At the DFT-r2SCAN level, the (001) surface plane of monoclinic iron molybdenum sulfide (FeMo2S4) (No. 15) (terminated by a half layer of Fe over S, from the bulk band edges) shows an ionization potential of 3.8 eV.
At the r2SCAN+rVV10 level, the (01-12) surface plane of rhombohedral Y8SiTe4Se3 (No. 166) (terminated by 2 Y over Te2Se2) shows a work function of 2.6 eV.
At the DFT-HSE06 level, the (10-14) surface of C18H6Ca3O12 (R-3) (ending in O (out of CaO) over HCO (out of H2C4O), half a plane of C4O2, HC3 (out of H2C4O), Ca (out of CaO) and 2 C, from the bulk band edges) shows an electron affinity of 3.4 eV.
According to DD-RSH-CAM, Ag vacancy in Ag2GeTe2S (Cmc21) has a transition level above valence band (0/-1) of 0.05 eV and a transition level below conduction band (0/-1) of 0.74 eV.
At the DFT-r2SCAN level, a neutral Ni vacancy in Ni3Al4 (Ia-3d) (Ni-rich) shows a unrelaxed formation energy of 1.93 eV and a change of net moment of 0.0 μB.
At the r2SCAN+rVV10 level, rhombohedral sodium uranium oxide (Na8UO6) (No. 148) shows a layer work function of 2.80 eV, a layer net moment of 1.4 μB per formula unit, a layer thickness between outermost nuclei of 4.70 Å, a layer strain when freed of 2.1 %, a layer spacing in the crystal of 8.68 Å and a shortest contact between layers of 4.11 Å.
According to DFT-r2SCAN, the (010) surface plane of monoclinic lanthanum tantalum oxide (LaTaO4) (No. 15) (terminated by 2 O over La, from the bulk band edges) has an ionization potential of 7.2 eV.
According to r2SCAN with HSE06 band edges, a Tb-for-Sc substitution in trigonal cesium scandium molybdenum oxide (CsScMo2O8) (No. 164) (at the defect's most favorable μ limit) has a formation energy with Fermi level in mid gap of 0.42 eV.
At the DFT-r2SCAN level, the (10-10) surface of NiAuIn2 (P-3m1) (ending in In over NiAu) shows an outer atoms move out from slab middle (In) of -0.22 Å.
At the r2SCAN with HSE06 band edges level, a Li-for-Zn substitution in melilite-type Sr2ZnSi2O7 (at the defect's most favorable μ limit) (remark: further charges may be stable) shows a formation energy with Fermi level in mid gap of 0.06 eV.
According to r2SCAN+rVV10, monoclinic YPS4 (No. 12) has an energy above hull of 85 meV/atom, a cohesive energy of 4.52 eV/atom and a density of 2.77 g/cm³.
At the r2SCAN with HSE06 band edges level, a Ta-for-Ti substitution in monoclinic barium titanium fluoride (BaTi2F10) (No. 15) (remark: further charges may be stable; Its formation energy is below zero at every Fermi level, so either the crystal takes up this defect in bulk, or a competing phase that would limit it isn't listed) shows a transition level above valence band (+1/0) of 4.60 eV and a transition level below conduction band (+1/0) of 1.60 eV.
At the DFT-r2SCAN level, the (20-1) surface of Ag2VO2(PO4) (C2/m) (ending in Ag2O over 3 O) shows an outer atoms move out from slab middle (Ag) of -0.48 Å and an outer atoms move out from slab middle (O) of 0.00 Å.
At the r2SCAN with HSE06 band edges level, an In-for-Cd substitution in orthorhombic ordered Cd0.5Zn0.5S (No. 26) (at the defect's most favorable μ limit) (remark: further charges may be stable) shows a formation energy with Fermi level at valence band top (charge +1) of -1.61 eV and a formation energy with Fermi level at valence band top (charge -1) of 3.79 eV.
According to DFT-HSE06, the (010) surface of BiV3O9 (C2221) (ending in 2 O over 2 V, from the bulk band edges) has an ionization potential of 9.8 eV.
According to DFT-r2SCAN, C_{i} migration in ordered ferroelectric Hf0.5Zr0.5O2 (charge state +4) (remark: this method missed its lab check) has a migration barrier (along [1 0 0]) of 0.98 eV.
At the r2SCAN with HSE06 band edges level, a missing Mg atom in chalcopyrite MgGeAs2 (at the defect's most favorable μ limit) shows a formation energy with Fermi level in mid gap of 1.57 eV.
At the r2SCAN+rVV10 with HSE06 band edges level, O on As's site in Zn2Sn2As3P (C2) (site 4c at 0.25 0.74 0.78, in the growth that favours it most) (remark: further charges may be stable) shows a formation energy with Fermi level in mid gap of 2.07 eV.
According to r2SCAN with HSE06 band edges, a Mg-for-Nd substitution in tetragonal Na5Nd4Si4O16F (No. 82) (remark: further charges may be stable; 4f levels left out) has a transition level above valence band (0/-1) of 1.91 eV and a transition level below conduction band (0/-1) of 4.41 eV.
At the DFT-r2SCAN level, a neutral missing B atom in orthorhombic molybdenum iron boride (MoFe2B4) (No. 71) (4i site at (0, 0, 0.43), B-rich conditions) shows a unrelaxed formation energy of 0.81 eV and a change of net moment of 0.6 μB.
According to r2SCAN with HSE06 band edges, a K-for-Ba substitution in hexagonal perovskite Ba5Ta4O15 (Wyck. 1a, frac. coords. 0 0 0) (remark: further charges may be stable) has an emission width at 300 K (electron capture at charge 0) of 0.69 eV.
According to DFT-r2SCAN, the (110) surface plane of monoclinic SiP2O7 (terminated by O over a half layer of O, O, PO, PO, a half layer of O and O) has an outer atoms move out from slab middle (O) of 0.00 Å.
According to DFT-r2SCAN, the (111) surface plane of triclinic barium titanium oxide (BaTi6O13) (No. 2) (terminated by O over 2 O and Ti, from the bulk band edges) has an electron affinity of 4.0 eV.
According to DFT-r2SCAN, the (001) surface of Fe2B (Fddd) (ending in 2 Fe over Fe) has a work function of 4.5 eV. In experiments on Fe2B (I4/mcm), the work function is 3.3 eV.